ordered Ba₀.₅Sr₀.₅At₂ [P3̄m1], 2 + 2 superlattice / HSE06+D3 / crystallographic density Dx: 5.567 g cm⁻³ / average nearest-neighbour interatomic distance: 3.459 Å / lattice parameter a: 5.002 Å / c lattice constant: 29.32 Å / average distance between Sr and its 6 nearest neighbours: 3.409 Å / average distance between Ba and its 6 nearest neighbours: 3.509 Å
ordered Mo₀.₅W₀.₅PtPd [Pmm2], 1 + 1 superlattice / r2SCAN / formation energy per atom: -0.24 eV/atom
LaZr2Si [Cmcm] / r2SCAN / average DOS within approximately ±0.4 eV of the Fermi level: 1.098 states/eV per atom
ordered Sr₀.₅Ca₀.₅RhO [P4̄m2], 1 + 1 superlattice / SevenNet-l3i5 (machine-learned potential) / maximum zone-centre vibrational frequency of the computational cell: 646.2 1/cm
Mg₄RhNi₂Ag [R3̄m] / PET-OMat-S (machine-learned potential) / bulk elastic modulus: 87 GPa
Pd₃Cu₂ [R3̄m] / r2SCAN+D3(BJ)-ATM / formation energy per atom: -0.02 eV/atom
ZrTiGaC [Pm], 2 + 2 superlattice / HSE06 (remark: doubtful: it includes the strain energy of another functional's geometry) / formation energy per atom: -0.82 eV/atom
WCr₂ [Fd3̄m] / PET-MAD-S 1.6 (machine-learned potential) / mean atomic volume: 12.9 A^3/atom
Ti₂Ta₂NbWCo₂ [P4̄m2], 1 + 1 superlattice / r2SCAN+rVV10 / average DOS within approximately ±0.4 eV of the Fermi level: 0.755 states/eV per atom
MnCo₂Ga₄ [P4/mmm] / PBEsol / calculated E_gap: 0.00 eV
ordered InSe₀.₅S₀.₅ [P4/mmm], 3 + 3 superlattice / HSE06 / calculated E_gap: 0.00 eV
Ni₅CuIn₂ [R3̄m] / r2SCAN / mean atomic volume: 12.8 A^3/atom